- Al3GaSb4 (P-43m): r²SCAN calculated Vickers hardness (empirical relation) 4.930 GPa, isotropic aggregate VP 4.682 km/s, S-wave velocity of the polycrystalline material 2.693 km/s, elastic Debye temperature θD 288.5 K